{"compound": "a-InGaZnO4", "system": "O atom (of a hydroxyl; neighbours Zn at 1.99 Å (which has 4 O), In at 2.18 Å (6 O), Zn at 2.31 Å (5 O); H at 0.978 Å; 0.98 Å from the defect) at interstitial H (charge +1; as a hydroxyl; nearest metals Zn at 2.3 Å, In at 2.5 Å, Zn at 2.6 Å, Ga at 2.6 Å and Zn at 2.8 Å), broadened by 1 eV, energy scale aligned to the experimental peak of ZnO", "method": "r2SCAN with half a core hole", "remark": "such values missed their lab check; a learned potential made the glass", "O K-edge absorption onset at a cross section of 0.25 Mb [eV]": 533.15, "O K-edge XAS centroid (528–548 eV) [eV]": 540.18, "photon energy of the 1st of 3 absorption maxima at the oxygen K edge [eV]": 536.8, "energy of the 2nd of 3 maxima in the oxygen K-edge X-ray absorption spectrum [eV]": 539.6, "O K-edge XANES peak position (peak 3 of 3) [eV]": 546.0}